Simulation summary

Al surface vacancy on Al-terminated D0_22-Al3Hf(001), most stable rearrangement of the surface atoms found with 1×1 periodicity by RPBE + transition-state theory with r2SCAN vibrations (remark: the same calculation in r2SCAN missed its lab check on pure metals' adatoms) → log10 D_defect (cm²/s) at 300 °C -5.8, log10 of the surface mass-transport diffusivity δD (cm³/s) at 100 °C, stoichiometric crystal -18.9, log10 of the surface mass-transport diffusivity δD (cm³/s) at 300 °C, stoichiometric crystal -15.9, log10 of the surface mass-transport diffusivity δD (cm³/s) at 400 °C, stoichiometric crystal -15.1
Si surface vacancy on Fe2P-structured Pd2Si(0001) with mixed Pd–Si termination, most stable bulk-truncated termination by PBEsol + transition-state theory with r2SCAN vibrations (remark: the same calculation in r2SCAN missed its lab check on pure metals' adatoms; the vibrations may not be converged with the k-points; the crystal distorts easily, so it may depend on the cell; may be far off, as the crystal is nearly unstable) → log10 D_defect (cm²/s) at 300 °C -11.1, log10 of the surface mass-transport diffusivity δD (cm³/s) at 100 °C, stoichiometric crystal -34.6, log10 of the surface mass-transport diffusivity δD (cm³/s) at 300 °C, stoichiometric crystal -25.7, log10 of the surface mass-transport diffusivity δD (cm³/s) at 400 °C, stoichiometric crystal -23.1
Si atom adsorbed on the Hf/Si-terminated (001) surface of C49 HfSi2, without surface reconstruction by PBEsol + transition-state theory with r2SCAN vibrations (remark: the same calculation in r2SCAN missed its lab check on pure metals' adatoms; a lower path may exist; this ideal face wouldn't be stable in equilibrium) → decimal logarithm of the defect diffusivity in cm²/s for surface migration across [100] at 300 °C -15.6
Si_ad on Si-terminated LaSi2(112) (ThSi2 type), most stable bulk-truncated termination by PBEsol + transition-state theory with r2SCAN vibrations (remark: the same calculation in r2SCAN missed its lab check on pure metals' adatoms; a lower path may exist; this ideal face wouldn't be stable in equilibrium) → log10 D_defect (cm²/s) at 300 °C, ∥ [-110] -14.0
LuSi [Cmcm], interstitial Si by PBEsol + transition-state theory with r2SCAN vibrations (remark: the same calculation in r2SCAN missed its lab check on diffusion in compounds) → lg D of the migrating defect in the [100] direction (a axis), D in cm² s⁻¹, 300 °C -14.7
RhSi [P2_13, #198], native rhodium interstitial by RPBE + transition-state theory with r2SCAN vibrations (remark: the same calculation in r2SCAN missed its lab check on diffusion in compounds) → log10(D_defect / cm² s⁻¹) at 300 °C -10.8
NiSi [Pnma, #62], native silicon interstitial by r2SCAN + transition-state theory with r2SCAN vibrations (remark: this method missed its lab check on diffusion in compounds; its lowest form is Si on Ni's site plus Ni interstitial) → log10 of the defect diffusion coefficient along the b axis in cm²/s at 300 °C -11.9
Al vacancy on the Al/Ni-terminated (110) surface of CsCl-type NiAl, without surface reconstruction by RPBE + transition-state theory with r2SCAN vibrations (remark: the same calculation in r2SCAN missed its lab check on pure metals' adatoms) → decimal logarithm of the defect diffusivity in cm²/s for surface migration across [001] at 300 °C -15.6, base-10 logarithm of the surface mass-transport coefficient δD in cm³ s⁻¹ across [001] at 100 °C, stoichiometric material -49.8, base-10 logarithm of the surface mass-transport coefficient δD in cm³ s⁻¹ across [001] at 300 °C, stoichiometric material -35.6, base-10 logarithm of the surface mass-transport coefficient δD in cm³ s⁻¹ across [001] at 400 °C, stoichiometric material -31.6
Al vacancy on Al/Nb-terminated D022 Al3Nb(112), without surface reconstruction by PBEsol + transition-state theory with r2SCAN vibrations (remark: the same calculation in r2SCAN missed its lab check on pure metals' adatoms; its lowest form is Nb vacancy plus Nb on Al's site) → log10 D_defect (cm²/s) at 300 °C, ∥ [11-1] -16.1, log₁₀ δD (surface mass transport, cm³/s, 100 °C, along [11-1], stoichiometric) -50.8, log₁₀ δD (surface mass transport, cm³/s, 300 °C, along [11-1], stoichiometric) -36.1, log₁₀ δD (surface mass transport, cm³/s, 400 °C, along [11-1], stoichiometric) -32.1
Os2Al3 [I4/mmm, #139], osmium vacancy by RPBE + transition-state theory with r2SCAN vibrations (remark: the same calculation in r2SCAN missed its lab check on diffusion in compounds; a lower path may exist; uses lower magnetic states in which it wasn't relaxed) → log10 D_defect (cm²/s) at 300 °C, in-plane (⊥ c) -22.7
Al6Re [Cmcm, #63], rhenium vacancy by PBEsol + transition-state theory with r2SCAN vibrations (remark: the same calculation in r2SCAN missed its lab check on diffusion in compounds; a lower path may exist; may not be converged with the cell's size) → lg D of the migrating defect in the [001] direction (c axis), D in cm² s⁻¹, 300 °C -36.9
Ru2Si [Pnma, #62], native ruthenium interstitial by r2SCAN + transition-state theory with r2SCAN vibrations (remark: this method missed its lab check on diffusion in compounds; its lowest form is Ru on Si's site plus Si interstitial) → log10 of the defect diffusion coefficient along the b axis in cm²/s at 300 °C -10.9
Al5Mo [R-3c, #167], native molybdenum interstitial by PBEsol + transition-state theory with r2SCAN vibrations (remark: the same calculation in r2SCAN missed its lab check on diffusion in compounds; its lowest form is Mo on Al's site plus Al interstitial; a lower path may exist) → log10 D_defect (cm²/s) at 300 °C, in-plane (⊥ c) -8.4
Cu vacancy on Al-terminated D513 Cu2Al3(0001), without surface reconstruction by PBEsol + transition-state theory with r2SCAN vibrations (remark: the same calculation in r2SCAN missed its lab check on pure metals' adatoms; its lowest form is Al vacancy plus Al on Cu's site; a lower path may exist; another, rearranged cut of this plane is lower; this ideal face wouldn't be stable in equilibrium) → log10 D_defect (cm²/s) at 300 °C -13.9, log10 of the surface mass-transport diffusivity δD (cm³/s) at 100 °C, stoichiometric crystal -41.9, log10 of the surface mass-transport diffusivity δD (cm³/s) at 300 °C, stoichiometric crystal -29.7, log10 of the surface mass-transport diffusivity δD (cm³/s) at 400 °C, stoichiometric crystal -26.3
Ta vacancy on Al/Ta-terminated D022 Al3Ta(112), without surface reconstruction by RPBE + transition-state theory with r2SCAN vibrations (remark: the same calculation in r2SCAN missed its lab check on pure metals' adatoms; uses lower magnetic states in which it wasn't relaxed) → log10 D_defect (cm²/s) at 300 °C, ∥ [11-1] -46.0, log₁₀ δD (surface mass transport, cm³/s, 100 °C, along [11-1], stoichiometric) -81.9, log₁₀ δD (surface mass transport, cm³/s, 300 °C, along [11-1], stoichiometric) -55.8, log₁₀ δD (surface mass transport, cm³/s, 400 °C, along [11-1], stoichiometric) -48.6
the Cu vacancy on Al/Cu-terminated C2/m CuAl(20-1), top atoms shifted to the lowest form found in the cut's own cell, cell with β = 125° by PBEsol + transition-state theory with r2SCAN vibrations (remark: the same calculation in r2SCAN missed its lab check on pure metals' adatoms; a lower path may exist; this form of the face wouldn't be stable in equilibrium) → decimal logarithm of the defect diffusivity in cm²/s for surface migration across [0-10] at 300 °C -14.2
Al_ad on Al-terminated OsAl(111) (CsCl type), most stable bulk-truncated termination by r2SCAN + transition-state theory with r2SCAN vibrations (remark: this method missed its lab check on pure metals' adatoms; this ideal face wouldn't be stable in equilibrium; uses lower magnetic states in which it wasn't relaxed) → log10 D_defect (cm²/s) at 300 °C -10.6
Al5W [P6322], interstitial Al by PBEsol + transition-state theory with r2SCAN vibrations (remark: the same calculation in r2SCAN missed its lab check on diffusion in compounds) → lg D of the migrating defect in the [001] direction (c axis), D in cm² s⁻¹, 300 °C -3.5
Al8Mo3 [C2/m, #12], Mo on Al's site paired with one Al vacancy, unit cell angle β = 101° by PBEsol + transition-state theory with r2SCAN vibrations (remark: the same calculation in r2SCAN missed its lab check on diffusion in compounds; a lower path may exist) → log10 of the defect diffusion coefficient along the b axis in cm²/s at 300 °C -17.1
Zr surface vacancy on CrB-structured ZrSi(001) with mixed Si–Zr termination, without surface reconstruction by PBEsol + transition-state theory with r2SCAN vibrations (remark: the same calculation in r2SCAN missed its lab check on pure metals' adatoms; a lower path may exist; uses lower magnetic states in which it wasn't relaxed; this ideal face wouldn't be stable in equilibrium) → decimal logarithm of the defect diffusivity in cm²/s for surface migration across [100] at 300 °C -36.1, base-10 logarithm of the surface mass-transport coefficient δD in cm³ s⁻¹ across [100] at 100 °C, stoichiometric material -72.5, base-10 logarithm of the surface mass-transport coefficient δD in cm³ s⁻¹ across [100] at 300 °C, stoichiometric material -50.0, base-10 logarithm of the surface mass-transport coefficient δD in cm³ s⁻¹ across [100] at 400 °C, stoichiometric material -43.8
Al3Ni [Pnma, #62], aluminum vacancy by PBEsol + transition-state theory with r2SCAN vibrations (remark: the same calculation in r2SCAN missed its lab check on diffusion in compounds) → lg D of the migrating defect in the [001] direction (c axis), D in cm² s⁻¹, 300 °C -5.2
Hf vacancy on the Hf/Si-terminated (110) surface of FeB-type HfSi, without surface reconstruction by PBEsol + transition-state theory with r2SCAN vibrations (remark: the same calculation in r2SCAN missed its lab check on pure metals' adatoms; another, rearranged cut of this plane is lower; this ideal face wouldn't be stable in equilibrium) → log10 D_defect (cm²/s) at 300 °C, ∥ [001] -33.9
TaSi2 [P6_222, #180], native tantalum interstitial by r2SCAN + transition-state theory with r2SCAN vibrations (remark: this method missed its lab check on diffusion in compounds; a lower path may exist) → lg D of the migrating defect in the [001] direction (c axis), D in cm² s⁻¹, 300 °C -9.5
PdAl [P2_13, #198], aluminum vacancy by RPBE + transition-state theory with r2SCAN vibrations (remark: the same calculation in r2SCAN missed its lab check on diffusion in compounds) → log10(D_defect / cm² s⁻¹) at 300 °C -9.8
the Si adatom on Si-terminated C49 TiSi2(010), ideal cut, lowest-energy termination by PBEsol + transition-state theory with r2SCAN vibrations (remark: the same calculation in r2SCAN missed its lab check on pure metals' adatoms; this ideal face wouldn't be stable in equilibrium) → log10 D_defect (cm²/s) at 300 °C, ∥ [100] -10.5
Si vacancy on Ni/Si-terminated δ-Ni2Si(101), most stable bulk-truncated termination by r2SCAN + transition-state theory with r2SCAN vibrations (remark: this method missed its lab check on pure metals' adatoms; may include the magnetism of the slab's underside; uses lower magnetic states in which it wasn't relaxed) → log10 D_defect (cm²/s) at 300 °C, ∥ [010] -15.4, log₁₀ δD (surface mass transport, cm³/s, 100 °C, along [010], stoichiometric) -42.4, log₁₀ δD (surface mass transport, cm³/s, 300 °C, along [010], stoichiometric) -31.0, log₁₀ δD (surface mass transport, cm³/s, 400 °C, along [010], stoichiometric) -27.8
Si adatom on Si-terminated fluorite CoSi2(311), most stable bulk-truncated termination by PBEsol + transition-state theory with r2SCAN vibrations (remark: the same calculation in r2SCAN missed its lab check on pure metals' adatoms; the vibrations may not be converged with the k-points; this ideal face wouldn't be stable in equilibrium) → decimal logarithm of the defect diffusivity in cm²/s for surface migration across [0-11] at 300 °C -7.5
Pt2Si [I4/mmm, #139], native platinum interstitial by PBEsol + transition-state theory with r2SCAN vibrations (remark: the same calculation in r2SCAN missed its lab check on diffusion in compounds) → log10 D_defect (cm²/s) at 300 °C, in-plane (⊥ c) -10.1
Zr2Si [I4/mcm, #140], silicon vacancy by PBEsol + transition-state theory with r2SCAN vibrations (remark: the same calculation in r2SCAN missed its lab check on diffusion in compounds; a lower path may exist) → log10 D_defect (cm²/s) at 300 °C, in-plane (⊥ c) -49.3
Pt2Al3 [P-3m1, #164], Pt on Al's site paired with one Al vacancy by PBEsol + transition-state theory with r2SCAN vibrations (remark: the same calculation in r2SCAN missed its lab check on diffusion in compounds; its lowest form is 2 × Al vacancy plus Pt interstitial) → log10 D_defect (cm²/s) at 300 °C, in-plane (⊥ c) -11.2
Ta2Si [I4/mcm, #140], Ta-Si divacancy by RPBE + transition-state theory with r2SCAN vibrations (remark: the same calculation in r2SCAN missed its lab check on diffusion in compounds) → log10 D_defect (cm²/s) at 300 °C, in-plane (⊥ c) -13.9
Ni5Al3 [Cmmm], interstitial Ni, with the a axis shorter than b by r2SCAN + transition-state theory with r2SCAN vibrations (remark: this method missed its lab check on diffusion in compounds) → log10 of the defect diffusion coefficient along the b axis in cm²/s at 300 °C -6.1